{"formula": "AgIn5Se8", "sg": "P-42m", "xc": "DD-r²SCANH with spin-orbit coupling", "Eg^dir − Eg (DD-r2SCANH) [eV]": 0.06}
{"formula": "NaOCN", "sg": "Cm, no. 8", "xc": "DD-r²SCANH", "Eg^dir − Eg (DD-r2SCANH) [eV]": 0.20}
{"formula": "CsLiS", "sg": "P213", "xc": "DD-r²SCANH with spin-orbit coupling", "Eg^dir − Eg (DD-r2SCANH) [eV]": 0.05}
{"formula": "NaCuSe", "sg": "P4/nmm", "xc": "DD-r²SCANH with spin-orbit coupling", "Eg^dir − Eg (DD-r2SCANH) [eV]": 0.00}
{"formula": "Al2ZnSe4", "sg": "Amm2, no. 38", "xc": "DD-r²SCANH with spin-orbit coupling", "Eg^dir − Eg (DD-r2SCANH) [eV]": 0.13}
{"formula": "Cs2MgC2O6", "sg": "R-3m, no. 166", "xc": "DD-r²SCANH with spin-orbit coupling", "Eg^dir − Eg (DD-r2SCANH) [eV]": 0.00}
{"formula": "AlNa3As2", "sg": "Ibam, no. 72", "xc": "DD-r²SCANH with spin-orbit coupling", "Eg^dir − Eg (DD-r2SCANH) [eV]": 0.09}
{"formula": "Li2SiO3", "sg": "C2221, no. 20", "xc": "DD-r²SCANH", "Eg^dir − Eg (DD-r2SCANH) [eV]": 0.21}
{"formula": "orthorhombic TaLaO4", "xc": "DD-r²SCANH with spin-orbit coupling", "Eg^dir − Eg (DD-r2SCANH) [eV]": 0.12}
{"formula": "NaBF4", "sg": "P212121, no. 19", "xc": "DD-r²SCANH", "Eg^dir − Eg (DD-r2SCANH) [eV]": 0.00}
{"formula": "trigonal Y2O2S", "xc": "DD-r²SCANH with spin-orbit coupling", "Eg^dir − Eg (DD-r2SCANH) [eV]": 0.24}
{"formula": "NaB2F7", "sg": "C2", "xc": "DD-r²SCANH", "Eg^dir − Eg (DD-r2SCANH) [eV]": 0.02}
{"formula": "MgNa2C4", "sg": "P42/nnm, no. 134", "xc": "DD-r²SCANH", "Eg^dir − Eg (DD-r2SCANH) [eV]": 0.06}
{"formula": "Sr3KGeCl3", "sg": "Pm-3m, no. 221", "xc": "DD-r²SCANH with spin-orbit coupling", "Eg^dir − Eg (DD-r2SCANH) [eV]": 0.00}
{"formula": "Cs2GeF6", "sg": "Fm-3m, no. 225", "xc": "DD-r²SCANH with spin-orbit coupling", "Eg^dir − Eg (DD-r2SCANH) [eV]": 0.09}
{"formula": "In2ZnLiP3", "sg": "I-4m2, no. 119", "xc": "DD-r²SCANH with spin-orbit coupling", "Eg^dir − Eg (DD-r2SCANH) [eV]": 0.00}
{"formula": "HgAl2O4", "sg": "C2/m", "xc": "DD-r²SCANH with spin-orbit coupling", "Eg^dir − Eg (DD-r2SCANH) [eV]": 0.02}
{"formula": "CsCuF4", "sg": "I4/mcm", "xc": "DD-r²SCANH with spin-orbit coupling", "Eg^dir − Eg (DD-r2SCANH) [eV]": 0.02}
{"formula": "BaSrPdH4", "sg": "Pnma", "xc": "DD-r²SCANH with spin-orbit coupling", "Eg^dir − Eg (DD-r2SCANH) [eV]": 0.14}
{"formula": "ThBaO3", "sg": "Imma, no. 74", "xc": "DD-r²SCANH with spin-orbit coupling", "Eg^dir − Eg (DD-r2SCANH) [eV]": 0.00}
{"formula": "Mo2AlTlO8", "sg": "P-3m1, no. 164", "xc": "DD-r²SCANH with spin-orbit coupling", "Eg^dir − Eg (DD-r2SCANH) [eV]": 0.08}
{"formula": "GaNaBr2Cl2", "sg": "Cmcm, no. 63", "xc": "DD-r²SCANH with spin-orbit coupling", "Eg^dir − Eg (DD-r2SCANH) [eV]": 0.00}
{"formula": "Hf4Ta2O13", "sg": "P-1", "xc": "DD-r²SCANH with spin-orbit coupling", "Eg^dir − Eg (DD-r2SCANH) [eV]": 0.03}
{"formula": "KSbTe2", "sg": "R-3m, no. 166", "xc": "DD-r²SCANH with spin-orbit coupling", "Eg^dir − Eg (DD-r2SCANH) [eV]": 0.37}
{"formula": "MgCaSi", "sg": "Pnma, no. 62", "xc": "DD-r²SCANH", "Eg^dir − Eg (DD-r2SCANH) [eV]": 0.00}
{"formula": "MgHfF6", "sg": "Fm-3m", "xc": "DD-r²SCANH with spin-orbit coupling", "Eg^dir − Eg (DD-r2SCANH) [eV]": 0.00}
{"formula": "TiTh2ZnP2N8", "sg": "C2, no. 5", "xc": "DD-r²SCANH with spin-orbit coupling", "Eg^dir − Eg (DD-r2SCANH) [eV]": 0.05}
{"formula": "KBr2F", "sg": "P4/mmm, no. 123", "xc": "DD-r²SCANH with spin-orbit coupling", "Eg^dir − Eg (DD-r2SCANH) [eV]": 0.00}
{"formula": "inverse perovskite AuK3O", "xc": "DD-r²SCANH with spin-orbit coupling", "Eg^dir − Eg (DD-r2SCANH) [eV]": 0.07}
{"formula": "KCaCl3", "sg": "Cmcm", "xc": "DD-r²SCANH", "Eg^dir − Eg (DD-r2SCANH) [eV]": 0.00}
{"formula": "KAsO2", "sg": "Pbcm", "xc": "DD-r²SCANH with spin-orbit coupling", "Eg^dir − Eg (DD-r2SCANH) [eV]": 0.08}
{"formula": "antifluorite PdK2Cl6", "xc": "DD-r²SCANH with spin-orbit coupling", "Eg^dir − Eg (DD-r2SCANH) [eV]": 0.05}